First-principles data

When Mg3PtSi2Y3 in #189 is calculated with DFT (PBEsol) (remark: doubtful: the average over energy may be far from the value at the Fermi level itself, and can even change the other way), the DOS within ~0.2 eV of E_F is 0.413 states/eV per atom.
When Au2BaGa in #166 (at the lattice parameters of BaCu2Ga) is calculated with DFT (PBEsol), the electrical resistivity at 300 K is 16.9 μΩ cm.
We ran DFT (PBEsol) on Ba2ZrS2Te2 in I4/mmm and found that its volume is 30.5 Å³ per atom.
We ran hybrid DFT (HSE06) on ordered K0.5Na0.5MgBi in #99 and found that its volume is 31.6 Å³ per atom.
When ordered Ga0.25Al0.75As0.25Sb0.75 in #156 is calculated with PET-OMAD-S (machine-learned potential), the lowest zone-center optical phonon frequency (negative if imaginary) is 41.78 cm-1.
We ran MACE-MPA-0 (machine-learned potential) on Ru2AlNi in Pmm2 and found that its bulk modulus B_0 is 190 GPa.
We ran vdW-DF2 on Ge2ScY in #6 and found that its volume is 22.8 Å³ per atom.
We ran DFT (PBEsol) on AuBaGaZn2 in #107 and found that its volume is 21.5 Å³ per atom.
We ran hybrid DFT (HSE06) on AuIrMnPt in #47 (at the lattice parameters of TiIrPtAu) and found that its calculated energy gap is 0.00 eV.
We ran DFT (r2SCAN) on ordered AuSn0.5Ge0.5Te2 in #42 and found that its E_f is -0.01 eV/atom.
We ran DFT (r2SCAN) on FeNi2Te4 in #12 (at a pressure of 10 GPa) and found that its calculated energy gap is 0.00 eV.
When Cl6MgSn in #148 is calculated with PET-MAD-S 1.6 (machine-learned potential), the volume is 23.6 Å³ per atom.
We ran DFT (PBEsol) on C2GeNb4Zn in #187 (at the lattice parameters of Nb4AlGeC2) and found that its phonon-limited basal-plane resistivity at 300 K is 50.13 μΩ cm, its e-ph resistivity at 300 K (I ∥ c) is 114.0 μΩ cm, its λ is 0.525 and its conduction-electron mean free path at 300 K is 3.508 nm.
We ran PET-MAD-S 1.6 (machine-learned potential) on Cl2FRb in #123 (uniaxial strain ε = -0.5% along [100]) (remark: without LO-TO splitting) and found that its highest-frequency Γ mode without LO–TO splitting is 470 cm-1.
When ordered Hf0.5Zr0.5SSe in #8 (under uniaxial strain of +3% in the [010] direction, other dimensions fixed) is calculated with rVV10, the E_strain is 7.897 meV per atom and the uniaxial stress σ (positive in tension) is 3.360 GPa.
When BiLi2SbTe4 in #10 is calculated with r2SCAN+D3(BJ), the conduction-band effective mass is 0.20 mₑ.
We ran DFT (r2SCAN) on F3Rh in #167 and found that its bulk modulus B_0 is 69 GPa.
We ran DFT (PBEsol) on ordered Zr0.5Ti0.5GeO4 in #71 (at a pressure of 10 GPa) and found that its volume is 10.1 Å³ per atom.
We ran LAK on Li3PSe4 in #215 and found that its conduction-band effective mass is 0.66 mₑ.
When Ag2I4InTl in #10 (at the lattice parameters of Na2TlInI4) is calculated with DFT (PBEsol) (remark: without LO-TO splitting), the highest-frequency Γ mode without LO–TO splitting is 81 cm-1.
When HfNi3Zn4 in #139 (at the lattice parameters of HfTi3Zn4) is calculated with SCAN, the DOS within ~0.2 eV of E_F is 0.813 states/eV per atom, the spin polarization ratio near the Fermi energy is 32.49 % and the largest on-site spin moment is 0.555 μB.
We ran PET-OMat-S (machine-learned potential) on TiCr2CN2 in P3m1 and found that its bulk modulus B_0 is 330 GPa.
We ran HSE12s on Pt2SrTi2 in #139 (at the lattice parameters of SrZr2Pt2) and found that its DOS within ~0.2 eV of E_F is 0.635 states/eV per atom.
When InZrF5 in Imm2 is calculated with DFT (r2SCAN), the static dielectric constant ε_0 is 11.8.